First-principles data

Pd5CuAs in P4/mmm, neutral Pd monovacancy (V_Pd) (11-fold site), 28-atom supercell by hybrid DFT (HSE06) → N(E) within ~0.4 eV of E_F 0.348 states/eV per atom
TiCr2Mn in F-43m, neutral Ti monovacancy (V_Ti), 32-atom supercell by vdW-DF2 → N(E) within ~0.4 eV of E_F 0.934 states/eV per atom, total spin magnetic moment of the cell 0.005 μ_B, largest atomic spin magnetic moment 0.001 μ_B
MnFeRh4Al2 in P4/mmm, Mg-for-Mn substitution (Mg_Mn), on 1 of 4 sublattice sites by DFT (r2SCAN) → N(E) within ~0.4 eV of E_F 0.201 states/eV per atom, degree of spin polarisation around E_F 36.84 %, total spin magnetic moment of the cell 31.39 μ_B, largest atomic spin magnetic moment 3.926 μ_B
Zr2GaC in R3m, Li-for-Ga substitution (Li_Ga), on 1 of 7 sublattice sites by hybrid DFT (HSE06) → N(E) within ~0.4 eV of E_F 0.352 states/eV per atom
YSc3Cu4 in P4/mmm, Ti-for-Sc substitution (Ti_Sc) (site 1 of 3), on 1 of 12 sublattice sites by DFT-LDA → N(E) within ~0.4 eV of E_F 0.909 states/eV per atom
Sn2Cd2PbSeTe4 in Cmmm by TPSS → N(E) within ~0.4 eV of E_F 0.164 states/eV per atom
VNi12Sb3 in P4/mmm, Al substituting for Ni (site 5 of 5), 8.33% Al by DFT-LDA → N(E) within ~0.4 eV of E_F 0.802 states/eV per atom
Mg6IrZn in I4/mmm, Pt-for-Ir substitution (Pt_Ir), 11.1% Pt-doped by DFT (PBEsol) → N(E) within ~0.4 eV of E_F 0.321 states/eV per atom
Ti2MoAlC2 in P63mc by DFT (r2SCAN) → N(E) within ~0.4 eV of E_F 0.339 states/eV per atom
NiTi in Pnma by r2SCAN+SOC → N(E) within ~0.4 eV of E_F 0.864 states/eV per atom
Ti3WSi8 in C222 by hybrid DFT (HSE06) → N(E) within ~0.4 eV of E_F 0.265 states/eV per atom
Nb2WS4Se2, 2D form by DFT (PBEsol) → N(E) within ~0.4 eV of E_F 0.611 states/eV per atom
Sr2MgAg in Fm-3m by DFT (r2SCAN) → N(E) within ~0.4 eV of E_F 0.787 states/eV per atom
ZrS in P4/nmm, Ti-for-Zr substitution (Ti_Zr), on 1 of 16 sublattice sites by r2SCAN+D3(BJ)-ATM → N(E) within ~0.4 eV of E_F 0.581 states/eV per atom
Y3RhGa3Si2 in P31m by vdW-DF3-opt1 → N(E) within ~0.4 eV of E_F 0.330 states/eV per atom
Ti2PtNiAl2 in P-6m2 by hybrid DFT (HSE06) → N(E) within ~0.4 eV of E_F 0.558 states/eV per atom
Mg2YSi2 in P4/mmm by hybrid DFT (HSE06) → N(E) within ~0.4 eV of E_F 0.261 states/eV per atom
Hf2Se3 in R-3, neutral H interstitial (H_i), 30-atom supercell by DFT (r2SCAN) → N(E) within ~0.4 eV of E_F 0.381 states/eV per atom
Ti2Ag in I4/mmm, Al-for-Ti substitution (Al_Ti), on 1 of 18 sublattice sites by BEEF-vdW → N(E) within ~0.4 eV of E_F 0.791 states/eV per atom
RuH in Fm-3m, Ti-for-Ru substitution (Ti_Ru), on 1 of 16 sublattice sites by DFT (PBEsol) → N(E) within ~0.4 eV of E_F 0.568 states/eV per atom
LaPtSi2 in Cmcm by DFT (r2SCAN) → N(E) within ~0.4 eV of E_F 0.344 states/eV per atom
TiSb2P2 in Amm2 by DFT (PBEsol) → N(E) within ~0.4 eV of E_F 0.474 states/eV per atom, G_VRH 36.40 GPa, isotropic Young's modulus in the Voigt–Reuss–Hill (VRH) scheme 94.47 GPa, highest zone-center phonon frequency of the computed cell 333.5 cm⁻¹, VRH Poisson's ratio 0.298, longitudinal sound velocity v_l (polycrystalline) 4.744 km s⁻¹
Zr2Ta2MoC5 in Imm2 by rev-vdW-DF2 → N(E) within ~0.4 eV of E_F 0.348 states/eV per atom
ZrIr5 in P2/m by DFT-LDA → N(E) within ~0.4 eV of E_F 0.856 states/eV per atom